With PBEsol, we obtain for nitrogen-site phosphorus (P_{N}) in cubic Zn3Ti3N (Fd-3m, cubic) (1 of 4 replaced) an energy of substitution of 2.0 eV.

With PBEsol, we obtain for Pb substituting for Ge in TiIrGe (P-62c) (1 in 12) an energy of substitution of 1.7 eV.

With PBEsol, we obtain for iron-site copper (Cu_{Fe}) (site 2 of 3) in orthorhombic NiPt4Fe3 (Pmma, orthorhombic) (1 of 12 replaced) an energy of substitution of 0.1 eV.

With r2SCAN+SOC, we obtain for zirconium-site tantalum (Ta_{Zr}) (8-fold site) in hexagonal Pb3Zr5Te (P6_3/mcm, hexagonal) (1 of 20 replaced) (remark: doubtful: it includes the strain energy of another functional's geometry) an energy of substitution of 1.6 eV.

With HSE06, we obtain for Hg substituting for B in BaB2VO6 (R-3) (1 in 8) (remark: doubtful: it includes the strain energy of another functional's geometry) an energy of substitution of 8.6 eV.

Calculations on iridium-site palladium (Pd_{Ir}) in trigonal Ir2RuSi2 (P-3m1, trigonal) (1 of 12 replaced) with PBEsol yield an energy of substitution of -0.2 eV.

Calculations on nitrogen-site carbon (C_{N}) (4-fold site) in tetragonal Ta4N5 (I4/m, tetragonal) (1 of 20 replaced) with optPBE-vdW yield an energy of substitution of 1.5 eV.

With PBEsol, we obtain for aluminum-site gallium (Ga_{Al}) (12-fold site) in tetragonal Al2Ag2Co (I4mm, tetragonal) (1 of 10 replaced) an energy of substitution of 0.3 eV.